First-principles data

compound; case; method; remark; harmonic wavenumber [cm-1]
β-Si3N4(0001) with 6.0 NH2 and 6.0 NH per nm²; "band of the antisymmetric C-H stretch of CH3 bonded to N (the highest in wavenumber of 3 such; one mode per cell) at the reacting site after the step N-H* + HfCp(NMe2)3 → N-Hf(C5H5)(NMe2)2* + HNMe2, 1.5 nm² cell"; rev-vdW-DF2; "such values missed their lab check in r2SCAN+rVV10; the product may have lower forms"; 3016